First-principles data

When rhombohedral As$_2$STe$_2$ (R3m, no. 160) (lattice fixed to that of Sb$_2$STe$_2$) is calculated with HSE06@PBE, the calculated bandgap energy is 0.84 eV. We ran GGA-PBE on orthorhombic Al$_4$O$_5$ (Cmcm, no. 63) (lattice fixed to that of Fe$_4$O$_5$) and found that its calculated bandgap energy is 0.75 eV. When orthorhombic AlSbO$_4$ (C222$_1$, no. 20) (pressure: 1.5 GPa) is calculated with GGA-PBE, the calculated bandgap energy is 2.60 eV. We ran r²SCAN on YNiO3 (R-3c) and found that its calculated bandgap energy is 0.00 eV.